DFT results

crystal  space group  case  theory  remark  surface energy [J/m2]  observed
YSc5Pd6  P4/mmm  (216) surface  r2SCAN  -  1.38  -
magnesium aluminate (MgAl2O4)  P4122  (110) slab  r2SCAN  -  1.46  MgAl2O4 (spinel, Fd-3m): mean surface energy = 1.8 J/m² (surface enthalpy, average over faces, derived indirectly, oxide melt solution calorimetry)
NbMo4Si3  I4/mcm  (411) surface  r2SCAN  -  2.46  -
Sc3TlB  Pm-3m  (110) surface  PBEsol  -  1.58  -
AuGa3(NO2)4(NO3)16  C2  (20-1) surface  r2SCAN+rVV10  -  0.19  -
(112)-oriented ZrPdSb surface  Pnma  -  r2SCAN  -  1.16  -
(11-20)-oriented TlMo3Te3 surface  P63/m  -  PBEsol  -  0.17  -
(11-3)-oriented Y2Zr3Si4 surface  P21/c  -  r2SCAN+rVV10  -  1.94  -
(001)-oriented Cu5Au4Al surface  P-1  -  r2SCAN  -  1.22  -
(10-1)-oriented ScGa7Se20 surface  Cm  -  r2SCAN+rVV10  -  0.14  -
(311)-oriented Fe2CoGa surface  F-43m  -  r2SCAN  -  2.02  -
(110)-oriented Ta4Ir surface  I4/m  -  r2SCAN  -  2.91  -
(131)-oriented Mg2Rh3Sn surface  Cmmm  -  r2SCAN  -  1.66  -
(01-12)-oriented Y18Cu6GeSi5S42 surface  R3  -  r2SCAN  perhaps lowered by a distortion  0.70  -
(11-21)-oriented langasite-type STGS surface  -  -  r2SCAN  -  1.18  -
(02-1)-oriented Bi7Ta3O18 surface  P1  -  r2SCAN  -  0.75  -
(111)-oriented Rb3GeTe3 surface  C2/c  -  r2SCAN+rVV10  -  0.33  -
(201)-oriented ordered CdSiSb0.5As1.5 surface  C2  -  r2SCAN+rVV10  -  0.75  -
arsenic trioxide (As2O3)  P21  (30-1) slab  r2SCAN+rVV10  perhaps lowered by a distortion  0.67  -
La7YCu16O32  C2  (40-1) surface  r2SCAN  may be polar  1.31  -
Gd15Cu16SbO48  Cm  (001) surface  r2SCAN  may be polar  1.47  -
(111)-oriented PbHo2Te4 surface  P2/m  -  r2SCAN  -  0.30  -
K2Pb2Te3  Pnma  (111) surface  r2SCAN+rVV10  -  0.33  -
(170)-oriented Y3Pt2Zn3 surface  Cmcm  -  r2SCAN  -  1.18  -
(151)-oriented YSc2Mg2 surface  Cmcm  -  r2SCAN  -  1.02  -
(21-31)-oriented ScAgSn surface  P-62m  -  r2SCAN  -  1.17  -
(211)-oriented beta-Mn-type Mo3Al2C surface  -  -  LDA  -  2.57  -
CuCr2O4  I41/amd  (103) surface  r2SCAN+rVV10  may be polar  1.66  -
(010)-oriented Ba2CoO4 surface  Pnma  -  r2SCAN  -  0.69  -
(11-20)-oriented Zn3Al2S6 surface  R3  -  r2SCAN  -  0.61  -
(120)-oriented wurtz-stannite Li2CdSiS4 surface  -  -  r2SCAN  -  0.33  -
(100)-oriented AgPS surface  Pnma  -  r2SCAN  -  0.27  -